First-principles data

According to DFT-LDA, Cs2LiOCl (P4/mmm) has a heat of formation of -1.74 eV/atom. According to r²SCAN, Hf5Hg (P4/mmm) has a cell volume per atom of 21.9 Å3/atom.